Computed values

Q: What does DFT-HSE06 give for ordered ZnS₀.₅Se₀.₅ in I4̄2d?
A: The lowest q = 0 optical phonon frequency ν_opt (minus sign if imaginary) is 80.37 cm⁻¹.

Task: estimate the HSE06+D3 result for NOClF₄ in I4cm (at 3 GPa).
Answer: lowest q = 0 optical phonon frequency ν_opt (minus sign if imaginary) 63.02 cm⁻¹